Simulation summary

## Au14ZnGa (Cmmm)
r2SCAN results
formation energy: -0.04 eV/atom